crystal  symmetry  functional  result
CaHfO  P-3m1  DFT (r2SCAN)  average volume per atom 16.8 Å³ per atom
orthorhombic HgReO$_{3}$ (mercury rhenium oxide)  Pmmm  r²SCAN+rVV10  volumetric mass density 9.89 g/cm3; E$_{hull}$ (compound itself excluded from the hull) 170 meV/atom; energy of cohesion 4.71 eV/atom; density of states at the Fermi energy 0.36 per eV per atom